DFT results

formula & symmetry & case & method & remark & result \\
\hline
RbBeCl$_3$ & Cmc2$_1$ & (010) face, t$_{film}$ = 6.9 Å & MS2 & - & ionization potential (IP) 6.90 eV \\
Y$_2$Ag$_2$TeS$_3$ & Cm & - & PET-OMat-S (machine-learned potential) & - & shear modulus (VRH average) 25.30 GPa; modulus of elasticity (Hill average) 66.12 GPa; ω$_{max}$(Γ) of the simulation cell 282.8 cm-1; alloy formation enthalpy from the P$\bar{4}$21m parent compounds YAgS$_2$ and YAgTe$_2$ 26.29 meV atom⁻¹; Poisson's ratio (Voigt–Reuss–Hill average) 0.306; longitudinal wave speed c$_L$ in a polycrystal 4.108 km s⁻¹ \\
barium silicide & P4$_3$32 & (001) face, t$_{film}$ = 11.7 Å & r²SCAN & - & average nearest-neighbour interatomic distance 2.683 Å; height difference between the highest and lowest nuclei in the film 10.38 Å; shortest interatomic contact 2.305 Å \\
CsLiHgF$_6$ & P312 & - & DFT-LDA & doubtful: it includes the strain energy of another functional's geometry & ΔH$_f$ -2.01 eV per atom \\